[PBEsol] SrYZn4 (space group Immm): density of states within about 0.2 eV of the Fermi energy = 0.741 states/eV per atom, GH = 27.31 GPa, Hill-averaged Young's modulus = 70.47 GPa, Poisson's ratio (Voigt–Reuss–Hill average) = 0.290, aggregate compressional wave velocity VP = 4.037 km/s, polycrystalline shear wave velocity = 2.195 km/s
[HSE06] RhCu5 (space group No. 123): density of states within about 0.2 eV of the Fermi energy = 0.386 states/eV per atom
[PBEsol] YCo3B2 (space group No. 191), at 5 GPa: density of states within about 0.2 eV of the Fermi energy = 0.517 states/eV per atom
[HSE06] Ta2V3Fe (space group No. 166): density of states within about 0.2 eV of the Fermi energy = 0.498 states/eV per atom, GH = 98.65 GPa, Hill-averaged Young's modulus = 260.4 GPa, C11 = 353.9 GPa, C12 = 162.6 GPa, C13 = 187.6 GPa
[rSCAN] YTiN (space group No. 129): density of states within about 0.2 eV of the Fermi energy = 0.701 states/eV per atom
[r2SCAN] CaCu2Zn3 (space group No. 191): density of states within about 0.2 eV of the Fermi energy = 0.398 states/eV per atom, Drude ħω_p (rms average over x, y and z) = 6.652 eV, intraband plasma frequency ωp (E ∥ ab) = 5.928 eV, intraband plasma frequency ωp (E ∥ c) = 7.902 eV, direction-averaged ρλ = 10.69 10⁻¹⁶ Ω m², bulk resistivity × MFP, basal plane = 13.14 10⁻¹⁶ Ω m²
[PBEsol] ScTaP (space group P4/nmm): density of states within about 0.2 eV of the Fermi energy = 0.525 states/eV per atom, C11 = 190.7 GPa, C12 = 193.5 GPa, C13 = 72.54 GPa, C33 = 302.2 GPa, C44 = 83.79 GPa
[rSCAN] TaIr (space group No. 123): density of states within about 0.2 eV of the Fermi energy = 0.703 states/eV per atom, average Fermi velocity = 6.669 10⁵ m/s
[HSE06] LaPd2Al3 (space group No. 191): density of states within about 0.2 eV of the Fermi energy = 0.282 states/eV per atom
[r2SCAN+SOC] niobium digermanide (NbGe2) (space group No. 139): density of states within about 0.2 eV of the Fermi energy = 0.292 states/eV per atom, average Fermi velocity = 7.319 10⁵ m/s
[PBEsol] Ga3AlN2As2 (space group No. 8): density of states within about 0.2 eV of the Fermi energy = 0.079 states/eV per atom
[HSE06] ScV5 (space group No. 65), on the lattice of ScMo5: density of states within about 0.2 eV of the Fermi energy = 0.838 states/eV per atom
[WC] BaCuZn2 (space group No. 160): density of states within about 0.2 eV of the Fermi energy = 0.597 states/eV per atom, average Fermi velocity = 5.271 10⁵ m/s
[r2SCAN+SOC] Ta2NbWRu2 (space group No. 65), at 5 GPa: density of states within about 0.2 eV of the Fermi energy = 0.618 states/eV per atom
[WC] Pd3Zn (space group No. 221), +0.75% biaxial strain in the (001) plane: density of states within about 0.2 eV of the Fermi energy = 1.024 states/eV per atom, average Fermi velocity = 3.577 10⁵ m/s, ΔE vs. the undeformed cell = 0.557 meV atom⁻¹, half-trace of the in-plane stress tensor (compression negative) = 0.652 GPa
[optB88-vdW] TiAg3 (space group No. 194), -1% biaxial strain in the (0001) plane: density of states within about 0.2 eV of the Fermi energy = 1.041 states/eV per atom, spin polarisation near the Fermi level = 26.98 %, largest single-site spin moment (m_max) = 0.767 μ_B